amorphous Ga-Zn-O with Ga:Zn = 1:2, O atom (bonded to 2 Ga and 1 Zn at 1.83 to 1.89 Å), quenched sample no. 3, free of defects | HSE06 on r2SCAN geometries (remark: such values missed their lab check; a learned potential made the glass) | C_Q(¹⁷O): 6.14 MHz
gallium antimonide (F-43m), under uniaxial tension along [210], all other stress components relaxed | r²SCAN | lateral strain normal to both the tensile axis and [001] at 1% elongation: -0.1 % | lateral strain normal to both the tensile axis and [001] at 2.5% elongation: -0.3 % | lateral strain normal to both the tensile axis and [001] at 5% elongation: -0.6 % | lateral strain normal to both the tensile axis and [001] at 7.5% elongation: -0.7 % | lateral strain normal to both the tensile axis and [001] at 10% elongation: -0.8 % | lateral strain normal to both the tensile axis and [001] at 12.5% elongation: -0.8 %
nickel disilicide (Fm-3m), Ga diffusion by exchange with a vacancy, Si-substitutional, in a pair with V_Si, rich limits at Δμ_i = 0 or zero vacancy formation energy, whichever is reached first, without other compounds | r²SCAN (remark: this method missed its lab check; an upper bound; diffusion in real samples may be far faster) | E_a for diffusion, equilibrium c_v, Ni-rich: 1.44 eV | E_a for diffusion, equilibrium c_v, Si-rich: 1.61 eV
hydrogen-covered silicon (111) surface, reaction GaCH3(g) + H* → GaH(CH3)* (insertion in a surface bond) at a surface Si atom, 1.15 nm² simulation cell | transition-state theory on HSE06-D3(BJ)//r2SCAN+rVV10 (remark: not checked against measurements) | log₁₀ of the rate of crossing the barrier from the gas, per free site, in s⁻¹, at p = 1 Torr and T = 400 °C: 0.2 | log₁₀ of the rate of crossing the barrier from the gas, per free site, in s⁻¹, at p = 1 Torr and T = 600 °C: 0.7 | log₁₀ of the rate of crossing the barrier from the gas, per free site, in s⁻¹, at p = 1 Torr and T = 800 °C: 1.0 | log₁₀ of the rate of crossing the barrier from the gas, per free site, in s⁻¹, at p = 1 Torr and T = 1000 °C: 1.2 | log₁₀ of the first-order rate constant for reaction from the adsorbed state, in s⁻¹, at 400 °C: 7.6 | log₁₀ of the first-order rate constant for reaction from the adsorbed state, in s⁻¹, at 600 °C: 8.6
tungsten diselenide (P63/mmc), 2H structure, (10-10)[-12-10] shear strain applied, other strain components free to relax | optB88-vdW | true stress in shear at 1.4% strain: 1.00 GPa | true stress in shear at 3.5% strain: 2.45 GPa | true stress in shear at 7% strain: 4.70 GPa | true stress in shear at 10.5% strain: 6.56 GPa | true stress in shear at 14% strain: 7.98 GPa | true stress in shear at 17.5% strain: 8.75 GPa
TiSi2 (Cmcm), dissolved Pt, rich limits set by the pure elements or spontaneous vacancies, ignoring other compounds | r²SCAN (remark: not checked against measurements) | Ti-rich equilibrium activation enthalpy of interstitial diffusion, with its most stable site as the zero of energy: 5.58 eV | Si-rich equilibrium activation enthalpy of interstitial diffusion, with its most stable site as the zero of energy: 4.88 eV
diamond(111) fully terminated by H, one H per top-layer C atom, ordered monolayer of the alkyne C10H18 (C-H* + R-C≡CH → C-CH=CHR*, R = octyl) | r2SCAN+rVV10 on rev-vdW-DF2 geometries (remark: this kind of calculation missed its lab check) | coverage Γ of lowest E per molecule (tested at 3.65, 4.56 and 5.21): 4.56 molecules/nm²
bare monoclinic-phase HfO2 (-111) substrate, surface Hf atom (bonded to 6 O, and to F of the adsorbate; 1.3 Å below the adsorbate-free surface's top heavy atom; one of 4 alike) beside the adsorbed product of the step WF6 → WF5* + F*, areal coverage of 0.76 per square nanometer | r2SCAN+rVV10 (remark: the product may have lower forms) | shortest Hf–O bond length: 2.04 Å | maximum Hf–O bond length: 2.19 Å | interatomic distance of the Hf-F bond (substrate to adsorbate): 2.07 Å
Co diffusion along the (20-21)[1-210] symmetric tilt grain boundary in hcp Ru | r²SCAN (remark: this method missed its lab check) | E_m of the Co–vacancy complex on Ru sites, ∥ [1-210]: 1.28 eV | E_m of the Co–vacancy complex on Ru sites, ∥ [10-1-4]: 2.45 eV
clean anatase-TiO2(101) slab, Cl atom (bonded to 3 F, and to O of the surface) of intact adsorbed ClF3, areal coverage of 0.86 per square nanometer | PBEsol ΔSCF on r2SCAN+rVV10 geometries (remark: its lab check passed, but had no case like this; at best metastable, as a reacted form is lower; less sure, as electrons probably drifted into a level that the hole pulls down; functionals disagree widely) | Cl 2p3/2 core ionization energy (relative to the vacuum level of the surface with no adsorbate, calibrated using one experimental peak): 209.24 eV
amorphous In-Ga-Zn oxide (In:Ga:Zn = 2:1:3), O atom (bonded to 2 In and 2 Zn; 2.67 Å from the defect) at interstitial H (charge -1; as a hydroxyl; nearest metals Zn at 2.5 Å, In at 2.5 Å, Zn at 2.5 Å, Zn at 2.6 Å and In at 2.7 Å) | r²SCAN (remark: not checked against measurements; a learned potential made the glass; it may ionize in a larger cell; metals trap two of the electrons, and in HSE06 such forms are almost never as stable as charge +1; without the cell's charged background, about 0.2 eV higher per unit of positive charge; with the core hole its sign may differ) | initial-state O 1s core-level shift (CLS) from the mean O binding energy in the defect-free film: -0.22 eV | O 1s binding energy shift in the initial-state approximation, relative to the same atom without the defect: -0.24 eV
pristine Cu(111), C atom (bonded to 3 H and N; one of 8 alike) of intact adsorbed Ti(NMe2)4, areal coverage of 0.67 per square nanometer | PBEsol ΔSCF on r2SCAN+rVV10 geometries (remark: its lab check passed, but had no case like this) | E_B(C 1s) (E_F = 0, calibrated to one experimental line): 285.59 eV
first saddle point for H3O⁺ acid hydrolysis of the Si-N bond of SiF3-N(SiH3)2, a cluster model of silicon nitride, in water, 1 further explicit water, etchant at 1 mol/L, associative path; at this point: Si-O forms | B3LYP-D4/C-PCM | Si–N distance to the leaving group: 1.685 Å | magnitude of the imaginary frequency ν‡: 100 cm^-1 | forming Si–O bond distance: 2.358 Å | entering group–reaction centre–leaving group angle: 83 degrees
amorphous Ga-Zn-O with Ga:Zn = 5:1, Ga atom (bonded to 5 O at 1.83 to 2.19 Å), quenched sample no. 4, free of defects | HSE06 on r2SCAN geometries (remark: such values missed their lab check; a learned potential made the glass) | ⁷¹Ga quadrupolar coupling constant C_Q: 20.2 MHz
amorphous In-Ga-O with In:Ga = 2:1, O atom (bonded to 3 In and 1 Ga at 1.94 to 2.34 Å), quenched sample no. 6, free of defects | r²SCAN (remark: such values missed their lab check; a learned potential made the glass) | C_Q(¹⁷O): -2.62 MHz | quadrupole asymmetry parameter η: 0.75
alpha-quartz GeO2 (P3121), Mg on Ge's site, charge +2, spin 2, about C1 symmetry, nucleus: Mg with 5 O at 2.00 to 2.24 Å, part of the defect, 3.42 Å from the atom with the most spin | PBEsol on HSE06 geometries (remark: a lower, rearranged state exists; the ground state is unsure; another electronic state than HSE06's; the isotropic part lacks core polarization) | ²⁵Mg Fermi contact term a_iso: 2.06 MHz | anisotropic ²⁵Mg hyperfine coupling constant b (A∥ = a + 2b): 0.03 MHz